formula & case & functional & remark & result \\
\hline
ZrO$_2$ in the antipolar Pbca structure, dual-substituted on the cation sublattice with 12.5% Y and 12.5% Nb & 0 GPa, Zr$_{24}$Y$_4$Nb$_4$O$_{64}$ quasirandom supercell, single configuration & r2SCAN+rVV10 & - & effective coordination number of Y 6.8; mean bond length of Y 2.261 Å; effective coordination number of Zr 6.8; mean bond length of Zr 2.150 Å; effective coordination number of Nb 6.6; mean bond length of Nb 2.048 Å \\
gas-phase reaction GaHEt2 → GaEt2 + H & - & a collision-limit estimate on ωB97M(2)//PBE0-D3(BJ) & not checked against measurements & log10 of an upper bound on the high-pressure rate constant in s⁻¹ (200 °C) -20.9; log10 of an upper bound on the high-pressure rate constant in s⁻¹ (300 °C) -14.4; log10 of an upper bound on the high-pressure rate constant in s⁻¹ (400 °C) -9.8 \\